Within r²SCAN, a neutral beryllium-on-molybdenum antisite defect in tetragonal intermetallic Be₁₂Mo in #139 (supercell of 52 atoms) is found to have an average outward displacement of the defect's nearest neighbors of 0.022 Å and a largest displacement of a host atom of 0.044 Å. A neutral tin vacancy in cubic intermetallic ScPtNiSn in #216 (supercell of 32 atoms) was studied in r²SCAN, where its average outward displacement of the defect's nearest neighbors equals -0.079 Å and its largest displacement of a host atom equals 0.102 Å. Within GGA-PBEsol, a neutral manganese vacancy in tetragonal intermetallic Mg₂MnRh₃ in #123 (supercell of 24 atoms) is found to have an average outward displacement of the defect's nearest neighbors of -0.115 Å and a largest displacement of a host atom of 0.126 Å. Within HSE06, a neutral Ge-on-Zr antisite (site 1 of 2) in Zr2TiGeO8 in Cmm2 (24-atom cell) is found to have an average outward displacement of the defect's nearest neighbors of -0.131 Å and a largest displacement of a host atom of 0.198 Å. Within r²SCAN, a neutral hafnium-on-yttrium antisite defect in tetragonal yttrium hafnium phosphide Y₂HfP₃ in #139 (supercell of 30 atoms) is found to have an average outward displacement of the defect's nearest neighbors of -0.095 Å and a largest displacement of a host atom of 0.102 Å. Within r²SCAN, a neutral nickel-on-scandium antisite defect (next to 12 Ni and 4 Sc) in rhombohedral intermetallic Sc₃Ni₈In in #160 (supercell of 36 atoms) is found to have an average outward displacement of the defect's nearest neighbors of -0.054 Å and a largest displacement of a host atom of 0.249 Å. A neutral silicon vacancy (site 5 of 6) in monoclinic ordered Sn₀.₁Ge₀.₃Si₀.₆ in #8 (supercell of 30 atoms) was studied in r²SCAN, where its average outward displacement of the defect's nearest neighbors equals -0.549 Å and its largest displacement of a host atom equals 2.091 Å. Within r²SCAN, a neutral tellurium-on-cadmium antisite defect in trigonal Pb₂CdSTe₂ in #164 (supercell of 24 atoms) is found to have an average outward displacement of the defect's nearest neighbors of 0.089 Å and a largest displacement of a host atom of 0.090 Å.